Simulation summary

Within r2SCAN+rVV10, the reaction O-H* + RuO4 → O-RuO3(OH)* on Cu$_2$O(100) with bridging OH at an areal density of 5.6/nm², standing in for copper's native oxide (surface cell area 1.43 nm²) is found to have a H–O bond length of the newly formed bond in the product of 0.97 angstrom and a Ru–O bond length of the newly formed bond in the product of 1.99 angstrom.

Within r2SCAN+rVV10, the reaction AcOH → OAc* + H* (by O-H scission, opening one of the surface's Si-O bonds; AcOH = acetic acid) on methylated amorphous SiO2 (a model of SiOCH), with 2.8 Si-CH3 and 1.4 OH per nm² (1.45 nm² cell) (remark: one patch of a glass that a learned potential made; the slab may have a lower form) is found to have a H–O bond length of the newly formed bond in the product of 0.96 angstrom and an O–Si bond length of the newly formed bond in the product of 1.64 angstrom.

Within r2SCAN+rVV10, the reaction ethanedithiol → C2H5S2* + H* (by S-H scission; ethanedithiol = 1,2-ethanedithiol) on amorphous HfO2 with 6.7 OH per nm² (1.19 nm² cell) (remark: one patch of a glass that a learned potential made) is found to have a H–O bond length of the newly formed bond in the product of 1.06 angstrom and a S–Hf bond length of the newly formed bond in the product of 2.72 angstrom.

The reaction O-H* + butanal → O-(butanal·H)* on a-Al$_2$O$_3$ (7.2 OH/nm²) (surface cell area 1.11 nm²) was studied in r2SCAN+rVV10 (remark: includes a surface proton's move; one patch of a glass that a learned potential made; other bonds change too; the slab has a lower form), where its H–O bond length of the newly formed bond in the product equals 1.01 angstrom and its C–O bond length of the newly formed bond in the product equals 1.50 angstrom.